Simulation summary

TlGeAs (space group P-3m1); r2SCAN+rVV10; density ρ: 7.64 g/cm³; signed distance to the hull of all other phases (positive above): 59 meV atom⁻¹; E_coh: 3.14 eV per atom; density of states at the Fermi energy: 0.30 per eV per atom